Calculated properties

When substitutional Be on the Ga site at the Ga-core vacancy-type Frank partial in cubic As1 Ga1 (F-43m) ((111) stacking fault bounded by a 1/3⟨111⟩ partial running along ⟨110⟩, minimum-energy core found, linear defect density 1 per 16.0 Å) is calculated with HSE06 on r²SCAN geometries (remark: the same calculation in r2SCAN missed its lab check in Si; includes the potential of a charged line, which depends on the cell), the binding energy to the dislocation (positive if they attract, Fermi level 0.1 eV above the valence band) is 0.83 eV and the binding energy to the dislocation (positive if they attract, Fermi level 1.22 eV above the valence band) is 0.14 eV.
When Fe substituting for B at the As core of a 90° Shockley partial in cubic As1 B1 (F-43m) (Burgers vector 1/6⟨112⟩, line along ⟨110⟩, glide plane (111), core structure: glide set, with the double-period reconstruction, one defect per 13.5 Å of line) is calculated with HSE06 on r²SCAN geometries (remark: the same calculation in r2SCAN missed its lab check in Si; the core shifts or is rebuilt, so it depends on the defects' spacing; includes the potential of a charged line, which depends on the cell), the binding energy to the dislocation (positive if they attract, Fermi level 0.13 eV above the valence band) is 1.63 eV and the binding energy to the dislocation (positive if they attract, Fermi level 0.89 eV above the valence band) is 2.84 eV.
When Na_Zn at a c-type screw threading dislocation in hexagonal O1 Zn1 (P63mc) (b = [0001], line direction [0001], lowest-energy core found, one defect every 10.4 Å along the line) is calculated with HSE06 on r²SCAN geometries (remark: the same calculation in r2SCAN missed its lab check in Si), the binding energy to the dislocation (positive if they attract, Fermi level 0.39 eV above the valence band) is 2.90 eV and the binding energy to the dislocation (positive if they attract, Fermi level 2.42 eV above the valence band) is 1.42 eV.
When substitutional Cu on the Al site at the Al-core 30° Shockley partial in cubic Al1 P1 (F-43m) (Burgers vector 1/6⟨112⟩, line along ⟨110⟩, glide plane (111), core structure: glide set, with its core atoms paired along the line, one defect per 15.5 Å of line) is calculated with r2SCAN (remark: this method missed its lab check in Si), the binding energy to the dislocation (positive if they attract, Fermi level 1.04 eV above the valence band) is 1.89 eV and the binding energy to the dislocation (positive if they attract, Fermi level 1.85 eV above the valence band) is 0.40 eV.
When Ta_Ti at the prismatic ⟨a⟩ edge dislocation in hexagonal Ti (P63/mmc) (Burgers vector b = 1/3⟨11-20⟩, dislocation line ∥ [0001], glide plane (1-100), defect spacing along the line 9.2 Å) is calculated with RPBE on PBEsol geometries (remark: the same calculation in r2SCAN missed its lab check in other metals), the binding energy to the dislocation (positive if they attract) is 0.17 eV.
When interstitial aluminum at the basal 30° Shockley partial with an silicon core in hexagonal C1 Si1 (P63mc) (4H polytype, Burgers vector 1/3⟨1-100⟩, line along ⟨11-20⟩, glide plane (0001), core structure: glide set, with its core atoms paired along the line, one defect per 12.3 Å of line) is calculated with HSE06 on r²SCAN geometries (remark: the same calculation in r2SCAN missed its lab check in Si), the binding energy to the dislocation (positive if they attract, Fermi level 0.72 eV above the valence band) is 1.36 eV and the binding energy to the dislocation (positive if they attract, Fermi level 2.96 eV above the valence band) is 3.37 eV.
We ran HSE06 on r²SCAN geometries on the In vacancy at the P core of the 90° Shockley partial in InP (F-43m) (Burgers vector 1/6⟨112⟩, line along ⟨110⟩, glide plane (111), core structure: glide set, with the double-period reconstruction, one defect per 16.7 Å of line) (remark: the same calculation in r2SCAN missed its lab check in Si; includes the potential of a charged line, which depends on the cell; a neighbour fills the vacancy at the core or in the bulk) and found that its binding energy to the dislocation (positive if they attract, Fermi level 0.55 eV above the valence band) is 1.10 eV and its binding energy to the dislocation (positive if they attract, Fermi level 1.35 eV above the valence band) is 1.94 eV.
We ran dielectric-dependent r²SCAN hybrid on r²SCAN geometries on Al replacing Ge at a full screw dislocation in cubic Ge (Fd-3m) (Burgers vector 1/2⟨110⟩, line along ⟨110⟩, core structure: glide set, reconstructed with a double period, one defect per 16.1 Å of line) (remark: the same calculation in r2SCAN missed its lab check in Si; an electronic state is unsure) and found that its binding energy to the dislocation (positive if they attract, charge -1) is 0.22 eV.
We ran r2SCAN on substitutional Cu on the Ga site at the P core of the Lomer edge dislocation in cubic Ga1 P1 (F-43m) (Burgers vector 1/2⟨110⟩, line along ⟨110⟩, glide plane (001), core structure: 5/7 ring, one defect per 15.4 Å of line) (remark: this method missed its lab check in Si; includes the potential of a charged line, which depends on the cell; the crystal between the cell's cores is strongly sheared) and found that its binding energy to the dislocation (positive if they attract, Fermi level 0.34 eV above the valence band) is 0.98 eV and its binding energy to the dislocation (positive if they attract, Fermi level 1.14 eV above the valence band) is 1.27 eV.
When substitutional Al on the Cd site at the Cd-core 30° Shockley partial in cubic Cd1 Te1 (F-43m) (Burgers vector 1/6⟨112⟩, line along ⟨110⟩, glide plane (111), core structure: glide set, unreconstructed, one defect per 18.5 Å of line) is calculated with dielectric-dependent r²SCAN hybrid on r²SCAN geometries (remark: the same calculation in r2SCAN missed its lab check in Si; only the best place tried, as it's hardly bound or is repelled; includes the potential of a charged line, which depends on the cell), the binding energy to the dislocation (positive if they attract, charge +1) is -0.16 eV.
When osmium replacing aluminum at the pure edge (1/2)⟨110⟩ dislocation in cubic Al (Fm-3m) (b = 1/2⟨110⟩, line direction ⟨112⟩, slip plane (111), defect spacing of 9.8 Å along the line) is calculated with r²SCAN on PBEsol geometries (remark: this method missed its lab check), the binding energy to the dislocation (positive if they attract) is 0.19 eV.
When V on Al's site at the threading screw (c-type) dislocation in AlN (P63mc) (Burgers vector [0001], line along [0001], lowest core structure found, one defect per 10.0 Å of line) is calculated with r2SCAN (remark: this method missed its lab check in Si), the binding energy to the dislocation (positive if they attract, Fermi level 1.18 eV above the valence band) is 2.03 eV and the binding energy to the dislocation (positive if they attract, Fermi level 3.33 eV above the valence band) is 2.38 eV.